Simulation summary

1. Sr2As2O2Te3 [#12]: DFT (r2SCAN) avg. distance from Te to its 2 NNs 2.927 Å